Computed values

When H-decorated O vacancy near the interface of amorphous SiO<sub>2</sub> on amorphous InGaZnO<sub>4</sub> (interface model 2) (6.6 Å into the amorphous InGaZnO4 from interface 1) is calculated with HISS (remark: one site in one model; a nearby site is lower; a lower state of another sort isn't counted; a lower structure may be missing; the passivant doesn't stay bonded at the defect; includes a wider rearrangement of the stack; its depth differs with its charge; not checked against measurements), the binding energy of H relative to a free H atom (positive if bound), Fermi level at the VBM of amorphous InGaZnO<sub>4</sub> is 7.85 eV and the E<sub>b</sub>(H) at E<sub>F</sub> = midgap of a-InGaZnO<sub>4</sub> (vs. free H atom, E<sub>b</sub> > 0 means bound) is 6.07 eV.